Q: What does optB88-vdW//rev-vdW-DF2 give for HCOOH* → CHOH* + O* on Mo(321) precovered with 9.0 CO/nm² (slab cell with a surface area of 1.11 nm²) (remark: the same calculation in rev-vdW-DF2 missed its lab check on clean surfaces' barriers; the layer rearranges into a higher form than its reference, and a lower one may exist; the layer has a lower arrangement that the search missed; the barrier may be too high, as the path starts above the reactants' lowest state; the search may have missed a lower arrangement of the layer)?
A: The reverse activation energy relative to the separately adsorbed products is 1.02 eV.

Q: What does RPBE//rev-vdW-DF2 give for the reaction SiHI2* → SiHI* + I* on Ru/Si-terminated CsCl-type RuSi(110) precovered with 14.4 Si per nm² (slab cell with a surface area of 0.97 nm²) (remark: the surface itself rearranges)?
A: The reverse activation energy relative to the separately adsorbed products is 0.58 eV.

Task: estimate the r2SCAN+rVV10//rev-vdW-DF2 result for the reaction Si3H8* → SiH3SiHSiH3* + H* on Si-terminated tetragonal WSi2(112) precovered with 18.5 W per nm² (1.24 nm² cell) (remark: the same calculation in rev-vdW-DF2 missed its lab check on clean surfaces' barriers; an adsorbate has partly split; an adsorbed state may be short-lived; the layer is metastable; only an estimate, as no saddle converged; a reactant or product has no intact minimum; the top lies below the separated reactants or products).
Answer: reverse activation energy relative to the separately adsorbed products -0.31 eV

Q: What does rev-vdW-DF2 give for Si2H6* → 2 SiH3* on Si-terminated Mo3Si(110) with 3.0 CO/nm² preadsorbed (slab cell with a surface area of 1.35 nm²) (remark: this method missed its lab check on clean surfaces' barriers)?
A: The reverse activation energy relative to the separately adsorbed products is 0.84 eV and the Ea,app (from the gas-phase reactant) is -1.60 eV.

Q: What does rev-vdW-DF2 give for the reaction Si2H6* → SiH3SiH2* + H* on Ru(0001) precovered with 5.9 Cl per nm² (1.02 nm² cell) (remark: this method missed its lab check on clean surfaces' barriers; an adsorbate has partly split)?
A: The reverse activation energy relative to the separately adsorbed products is 0.59 eV.